formula & space group & system & functional & remark & result \\
\hline
tetragonal MnFeAl2 & I-4m2, No. 119 & substitutional Ga on the Al site (site 2 of 2), 1 in 18 & DFT-r2SCAN & - & substitution energy 0.23 eV \\
tetragonal LiNi2P2 & I4/mmm, No. 139 & substitutional Al on the Li site, 1 in 5 & DFT-HSE06 & doubtful: it includes the strain energy of another functional's geometry & substitution energy 1.30 eV \\
MgV2Ir3 & P4/mmm & - & DFT-r2SCAN & - & density of states within about 0.2 eV of the Fermi level 0.893 states/eV per atom \\
tetragonal Ru2AuAl3 & P4/mmm, No. 123 & - & DFT-PBEsol & - & elastic constant C33 326.6 GPa; elastic constant C44 91.04 GPa; Poisson's ratio (Hill average) 0.285; longitudinal speed of sound in a polycrystal 5.785 km/s; transverse speed of sound in a polycrystal 3.173 km/s; elastic Debye temperature 437.9 K \\
rhombohedral Al6C3N2 & R-3m, No. 166 & substitutional H on the N site, 1 in 8 & DFT-r2SCAN & - & lattice constant a 3.271 Å; lattice constant c 40.09 Å; change in volume per atom 0.444 % \\
orthorhombic HfWMo2Si8 & Cmmm, No. 65 & neutral interstitial H, 24-atom cell, from the pure elements & DFT-PBEsol & - & defect formation energy 0.34 eV \\
tetragonal TiV3 & P4/nmm, No. 129 & (100)-oriented surface, 8.9 Å film & DFT-HSE06 & - & computed band gap 0.00 eV \\
orthorhombic CaScCuS2Te & Cmcm, No. 63 & neutral Sc vacancy, 36-atom cell, from the pure elements & GAM & doubtful: it includes the strain energy of another functional's geometry & defect formation energy 3.47 eV \\
tetragonal Sc4TiN5 & I4/mmm, No. 139 & (110)-oriented surface, 8.8 Å film & DFT-HSE06 & doubtful & work function 2.30 eV \\
tetragonal Ti3Pd5 & P4/mmm, No. 123 & substitutional Ni on the Ti site (next to 9 Pd and 5 Ti), 1 in 12 & DFT-PBEsol & - & substitution energy 0.93 eV \\
monoclinic NpAl4 & C2/c, No. 15 & substitutional Zn on the Al site (12-fold site), 1 in 24 & BEEF-vdW & not the ground state; doubtful: it includes the strain energy of another functional's geometry & substitution energy 0.38 eV \\
rhombohedral Ni3Ag3Sn2 & R-3m, No. 166 & - & MACE-MPA-0 (machine-learned potential) & - & shear modulus (Hill average) 14.09 GPa; Young's modulus (Hill average) 39.72 GPa; elastic constant C11 160.4 GPa; elastic constant C12 117.2 GPa; elastic constant C13 49.75 GPa; elastic constant C33 57.27 GPa \\